Computed values

DD-RSH-CAM gives a H interstitial in Mg1 P2 Sn1 (space group I-42d) a (+/-) transition level above the valence band of 1.67 eV and a (+/-) transition level below the conduction band of 0.58 eV.
r2SCAN+rVV10 with HSE06 band edges predicts that Mg substituting for Y in Ba1 Cu1 Se1 Te2 Y1 (space group Cmcm) (in the growth that favours it most) has an energy of defect formation with the Fermi level at the gap centre of 0.45 eV.
HSE06 hybrid DFT predicts that the (110) surface of NaBa2ReO6 (space group Fm-3m) (ending in 2 O over NaBa2ReO2, from the bulk band edges) has an E_vac − E_CBM of 3.25 eV.
r2SCAN+rVV10 predicts that Cd2 Se1 Te3 Zn2 (11-1) (space group C2) (Te termination above CdZn, from the bulk band edges) has an E_vac − E_CBM of 4.17 eV.
r2SCAN meta-GGA predicts that Cu1 Ga1 Se4 Si1 (100) (space group I-4) (half a plane of Se termination above CuGaSi) has an occupied surface-state energy relative to the VBM of 0.44 eV and a mean tensile surface stress (τ11 + τ22)/2 of -0.1 N/m.
HSE06 hybrid DFT predicts that Sb diffusing interstitially in zinc telluride (1- charge state) (remark: The final single points moved r2SCAN's barrier by +0.14 eV, so it depends on the k-points, or on which electronic state a run finds; this method missed its lab check) has a migration barrier in all three dimensions of 0.52 eV.
r2SCAN+rVV10 predicts that the (101) surface of stibnite Sb2S3 (space group Pnma) (ending in S over S, from the bulk band edges) has an E_vac − E_CBM of 4.62 eV.
r2SCAN+U gives BaNi2V2O8 (space group R-3) an enthalpy of formation of -2.31 eV atom⁻¹.
HSE06 hybrid DFT gives Cl substituting for S next to Se substituting for S in molybdenite (molybdenum(IV) sulfide) (space group P6₃/mmc) an association energy (energy released on pairing) for Cl_{S}⁺ + Se_{S}⁰ ⇌ (Cl_{S}-Se_{S})⁺ of 0.00 eV.
r2SCAN meta-GGA predicts that Ag4 Mg3 (001) (space group I4/mmm) (Ag termination above Mg) has a work function Φ of 4.16 eV.
HSE06 hybrid DFT gives Mg1 Se2 Zn1 (100) (space group P-4m2) (MgSe termination above ZnSe, from the bulk band edges) an ionization energy of 6.35 eV.
r2SCAN meta-GGA gives Rh3 W2 Zn1 (101) (space group P4/mmm) (WRh termination above RhZn) an E_surf of 2.80 J m-2.